We ran PBEsol at r2SCAN's lattice on the oxygen–beryllium complex (O_C–Be_C) in diamond (C) (Cs geometry, charge q = -2) and found that its mean O–C distance (defect O to 2 C neighbours) is 1.433 Å and its Be-O bond distance at the defect site is 1.589 Å.